{"compound": "Sc-doped polar orthorhombic ZrO2 (Pca2₁) with Sc on 6.25% of cation sites and charge-compensating vacancies on 1.56% of O sites", "system": "(001) film, in-plane biaxial strain +3%, a single quasi-random Zr30Sc2O63 configuration", "method": "PBEsol", "remark": "not checked against measurements", "lattice constant a [Å]": 5.404, "b lattice parameter [Å]": 5.201, "c-axis lattice parameter [Å]": 4.995}
{"compound": "V_O near the Si4O5N2/Si(001) interface", "system": "0.3 Å into the amorphous Si4O5N2 from interface 1, total charge 0, reaction: Si-Si + HF → Si-F + H-Si", "method": "HSE06", "remark": "one path at one site in one model; the reactants have a lower arrangement; not checked against measurements", "forward reaction barrier [eV]": 0.47, "ΔE = E_final − E_initial [eV]": -2.30}
{"compound": "F dopant at the coincident-lattice interphase boundary between Cu(111) and body-centred cubic Ta(110)", "system": "minimum-energy site, one solute / 0.78 nm², 14:10 surface supercell match, θ = 10.2°, Ta strains 3.1% and -2.7%", "method": "r2SCAN", "remark": "an idealized interface, with no sites tried inside the Ta", "distance from the F solute to the nearest Ta atom [Å]": 2.12, "distance from the F solute to the nearest Cu atom [Å]": 2.78, "Bader charge on the F solute atom [e]": -0.87, "Voronoi cell volume of the F solute [Å³]": 12.2}
{"compound": "OH-terminated amorphous HfO2 (6.7 OH nm⁻²)", "system": "reaction MoCl5 → MoCl4* + Cl*, 1.19 nm² slab cell, gas phase at 10 Pa", "method": "transition-state theory on HSE06-D3(BJ)//r2SCAN+rVV10", "remark": "r2SCAN+rVV10 missed its lab check on sticking probabilities; includes a rearrangement of the surface; one patch of a glass that a learned potential made; other bonds change too", "activation energy for reaction out of the adsorbed state from the Arrhenius equation at 250 °C [eV]": 0.20, "log k (base 10, k in s⁻¹) for the surface reaction from the adsorbed state at 250 °C": 10.1}
{"compound": "gas-phase dissociative electron attachment e⁻ + HfCp2F2 → HfCp2F + F⁻", "method": "ωB97M-V//ωB97X-D3(BJ)", "remark": "not checked against measurements", "0 K thermochemical limit for the reaction [eV]": 2.94}
{"compound": "CH3C(CH2)NH2* decomposition to CH2C(CH2)NH2* + H* over Mo/N-terminated β-Mo2N(001)", "method": "harmonic transition-state theory on r2SCAN+rVV10//rev-vdW-DF2", "remark": "the same calculation in rev-vdW-DF2 missed its lab check on barriers", "log₁₀ of the forward rate constant k_f (s⁻¹) at 200 °C": 8.1, "log₁₀ of the forward rate constant k_f (s⁻¹) at 300 °C": 8.9, "log₁₀ of the forward rate constant k_f (s⁻¹) at 400 °C": 9.5, "common logarithm of the reaction probability per molecule striking the surface from the gas at 300 °C": 0.0}
{"compound": "gas-phase reaction TiI4 → TiI3 + I", "method": "RPBE//PBE0-D3(BJ)", "remark": "not checked against measurements", "molar enthalpy of reaction at 298 K [kJ mol⁻¹]": 236.8}
{"compound": "Mo", "space_group": "Im-3m", "system": "Mo-site Pt impurity at the screw dislocation (b = 1/2⟨111⟩), dislocation with b = 1/2⟨111⟩ lying along ⟨111⟩, defect–image distance 8.1 Å along the line", "method": "PBEsol", "remark": "the same calculation in r2SCAN missed its lab check in other metals", "binding energy to the dislocation (positive = attractive) [eV]": 1.07}
{"compound": "Nb", "space_group": "Im-3m", "system": "O_i, lowest-energy site, O coordinated by 6 Nb, O from H2O with H2 released", "method": "PBEsol on rescaled r2SCAN geometries", "remark": "the same calculation in r2SCAN missed its lab check on heats of solution", "E_sol (no ZPE) [eV]": -1.38, "dissolution energy with r2SCAN zero-point correction [eV]": -1.60}
{"compound": "a-InGaZnO4", "system": "H atom (neighbours Ga at 1.77 Å (which has 3 O), In at 1.84 Å (5 O), In at 2.44 Å (5 O); nearest O at 2.32 and 2.41 Å) at an O vacancy holding one H (charge 0; as H on metal; the missing O was bonded to 3 In and 1 Ga; nearest metals Ga at 1.7 Å, In at 2.0 Å, In at 2.3 Å, In at 2.5 Å and Ga at 3.4 Å)", "method": "HSE06 on r2SCAN geometries", "remark": "not checked against measurements; a learned potential made the glass; this form is never the stable one in HSE06", "isotropic ¹H HFCC [MHz]": 7.2, "¹H HFCC (smallest-magnitude principal component) [MHz]": 5.4, "principal ¹H hyperfine coupling constant of intermediate magnitude [MHz]": 6.0, "¹H hyperfine coupling tensor principal component (largest in magnitude) [MHz]": 10.2}
{"compound": "a-HfF4", "system": "ligand transfer F* + HCl → Cl* + HF, which hands Cl to a top Hf atom (originally bonded to 6 F), surface area of 1.39 nm² per cell", "method": "r2SCAN+rVV10", "remark": "this method missed its lab check on barriers; one site of one small amorphous model", "forward activation barrier starting from the adsorbed reactant [eV]": 0.31, "ΔE_TS (relative to the separated reactants) [eV]": -0.26, "backward barrier from the adsorbed product state [eV]": 0.20, "effective barrier including desorption, defined as the largest rise from any state to a later state [eV]": 0.76}
{"compound": "additional aluminum atom in the amorphous Ni55W45 matrix", "system": "starting positions at the largest voids, after relaxation, mean over sites", "method": "RPBE on r2SCAN geometries", "remark": "not checked against measurements; a learned potential made the glass; other atoms move most in some hops", "saddle-point energy of the lowest-barrier hop relative to bulk Al [eV]": 1.63}